Simulation summary

| Formula | Space group | Theory | Lowest zone-center optical phonon frequency (negative if imaginary) [cm-1] |
|---|---|---|---|
| SnAg4Pd | No. 12 | MACE-MPA-0 (machine-learned potential) | 61.67 |